Computed values

Within OFR2, substitutional Bi on the Cr site in cubic Laves phase Cr2Nb (1 in 16) is found to have a density of states within about 0.4 eV of the Fermi energy of 0.972 states/eV per atom. Within HSE06 hybrid DFT, D022 Al3V [I4/mmm, No. 139] (remark: doubtful: the average over energy may be far from the value at the Fermi level itself, and can even change the other way) is found to have a density of states within about 0.4 eV of the Fermi energy of 0.195 states/eV per atom. Within r2SCAN meta-GGA, substitutional As on the Ge site in Y8CGe3Te4 [R-3m, No. 166] (1 in 6) is found to have a theoretical E_LUMO − E_HOMO of 0.000 eV. Substitutional S on the F site in PdNF [P-1, No. 2] (1 in 12) was studied in HSE06 hybrid DFT, where its density of states within about 0.4 eV of the Fermi energy equals 0.115 states/eV per atom. The (110) surface of Mg4Sc3Ag [P4/mmm] (7.4 Å film) was studied in HSE06 hybrid DFT, where its theoretical band gap Eg equals 0.00 eV. Within SCAN+rVV10, the (11-20) surface of LiBaAlF6 [P312] (5.1 Å film) (remark: doubtful: it includes the strain energy of another functional's geometry) is found to have a surface energy γ of 0.64 J/m². Within r²SCAN+SOC, a neutral Sc vacancy (11-fold site) in Sc4RuRh2Sn [R-3m] (32-atom cell) is found to have a density of states within about 0.4 eV of the Fermi energy of 0.516 states/eV per atom. Substitutional Nb on the W site in WTiO5 [Pmm2, No. 25] (12.5% Nb) was studied in r2SCAN meta-GGA, where its a-axis lattice constant equals 3.805 Å, its cell length b equals 12.59 Å, its c equals 3.842 Å, its average of the 6 shortest interatomic distances from the doping site equals 1.974 Å and its ΔV/V (per-atom volumes) equals 0.276 %. Within r²SCAN+rVV10, substitutional Se on the O site in anti-ThCr2Si2-type BiLa2O2 (1 in 10) is found to have a density of states within about 0.4 eV of the Fermi energy of 0.185 states/eV per atom. Within vdW-DF2, a neutral Cu vacancy in AgCu2Al2 [P4/mbm] (40-atom cell, from the pure elements) (remark: doubtful: it includes the strain energy of another functional's geometry) is found to have a formation energy E_f of -0.32 eV. Within BLYP+D3, Si substituting for Al (site 2 of 5) in In3Al5PAs7 [Cm] (1 in 15) (remark: doubtful: it includes the strain energy of another functional's geometry) is found to have an energy of substitution of 2.10 eV. Within r2SCAN meta-GGA, the (11-20) surface of CdHg2ZnS4 [P3m1] (4.0 Å film) is found to have a surface energy γ of 0.25 J/m².